BiS3Sb (space group R3m, No. 160), under uniaxial strain of +3% in the [1-100] direction by MACE-MPA-0+D3(BJ) (machine-learned potential) → energy difference ΔE with respect to the unstrained lattice 3.380 meV/atom, stress along the uniaxial loading direction (positive for tension) 1.469 GPa
MoS8Ta4 (space group P-3m1, No. 164) by optB88-vdW → N(E) within ~0.4 eV of EF 0.507 states/eV per atom
β-lithium aluminide (space group Fd-3m, No. 227) by WC → volume 16 Å³/atom
YRuBi (space group F-43m) by PBEsol → K0 101 GPa
antiperovskite Sr3PbO (space group Pm-3m) by vdW-DF-cx → calculated Eg 0.0 eV
FeMnTi2 (space group P4/mmm, No. 123), under biaxial strain of +0.75% in the (001) plane by PBE+D2 → magnetization M 0.1 μB/atom
AuCoFePd (space group Pmmm, No. 47) by SevenNet-l3i5 (machine-learned potential) → K0 187 GPa
AlInO4Zn (space group Imma, No. 74) by r2SCAN → volume 11 Å³/atom
Co2GaAl (space group P4/mmm), +1% uniaxial strain along [110] by PBE (remark: without LO-TO splitting) → maximum zone-center phonon frequency (no LO-TO splitting) 349 cm⁻¹
Nb2O5 (space group Pmm2) by LDA → formation energy -3.0 eV per atom [measured: Nb2O5 (phase not stated): formation enthalpy -455.2 kcal/mol (298 K, combustion calorimetry)]
C54 niobium disilicide (space group Fddd, No. 70) by r2SCAN → calculated Eg 0.0 eV [measured: NbSi2 (P6222): band gap 0 eV (a metal, no gap)]
hexagonal WC (space group P-6m2) by TPSS → calculated Eg 0.0 eV [measured: band gap 0 eV (a metal, no gap)]
rock-salt ZrN (space group Fm-3m), +2% biaxial strain in the (001) plane by LDA → calculated Eg 0.0 eV [measured: unstrained ZrN (NaCl type, Fm-3m): band gap 0 eV (a metal, no gap)]
monoclinic aluminum orthoniobate (space group C2/m, No. 12), ε = +1% along [100], all other strain components zero by PBE → average distance from each atom to its closest neighbor 1.874 angstrom, smallest first-neighbour distance of aluminum 1.871 angstrom, distance from Al to its farthest first-shell neighbor 1.995 angstrom
SnSi3O8 (space group Immm) by r2SCAN+D3(BJ) (remark: without LO-TO splitting) → maximum zone-center phonon frequency (no LO-TO splitting) 954 cm⁻¹
cadmium indium selenide (CdIn2Se4) (space group I-4m2, No. 119) by PET-MAD-S 1.6 (machine-learned potential) → formation energy -0.6 eV per atom
Li2NbO6Ta (space group R-3, No. 148) by SevenNet-l3i5 (machine-learned potential) → lowest ω_opt(Γ) (< 0 if imaginary) -99.80 cm⁻¹
AlGa2LuS6 (space group R3, No. 146) by revPBE+D3(BJ) → effective mass of electrons 0.40 m₀
ordered Hf0.5Zr0.5Se2, atomically thin sheet by LDA → E_vac − E_CBM 5.4 eV
Ir6NbW (space group P-6m2, No. 187), ε = +2% along [0001], all other strain components zero by optB86b-vdW → N(E) within ~0.2 eV of EF 0.479 states/eV per atom
Bi2SiZn (space group P3m1, No. 156) by LAK → N(E) within ~0.2 eV of EF 0.278 states/eV per atom, average Fermi velocity 3.828 10⁵ m/s
InNa3Se2 (space group Pmmm, No. 47), P = 2 GPa by WC (remark: doubtful: the k-mesh, or the interpolation on it, may be too coarse) → volume 29 Å³/atom
Al6MoTi (space group C2/m, No. 12) by MS2 → N(E) within ~0.2 eV of EF 0.204 states/eV per atom
M'-YTaO4 (space group P2/c), -2.4% biaxial strain in the (001) plane, other dimensions held by PBE (remark: doubtful) → energy difference ΔE with respect to the unstrained lattice 15.51 meV/atom
Br2CaIRb (space group Pmma, No. 51), ε = +2.4% along [001], all other strain components zero by HSE06@PBE → calculated Eg 4.3 eV
Sr2GaTaO6 (space group Fm-3m) by PW91 → calculated minimum direct band gap 4.030 eV
AlO6Sc3 (space group R3, No. 146), fixed In3AlO6 cell by PBEsol → calculated Eg 4.1 eV
ordered GaP0.8As0.2 (space group R3m, No. 160), applied [0001]–[1-100] shear of +4.5% by PBE → energy difference ΔE with respect to the unstrained lattice 5.724 meV/atom, shearing stress (τ) 1.882 GPa
CdSSeZn (space group Pmm2, No. 25) by PBE → volume 25 Å³/atom
In4PSb3 (space group Pmm2), +3.6% uniaxial strain along [001], other dimensions held by PBEsol → average distance from each atom to its closest neighbor 2.721 angstrom, smallest first-neighbour distance of antimony 2.823 angstrom, distance from Sb to its farthest first-shell neighbor 2.878 angstrom
Al5As6In (space group P3m1, No. 156), applied [1-100]–[11-20] shear of +1.2% by MS2 (remark: doubtful) → effective mass of electrons 0.33 m₀
ordered NiGe0.5Si0.5 (space group P21/m, No. 11) by PBEsol → N(E) within ~0.2 eV of EF 0.265 states/eV per atom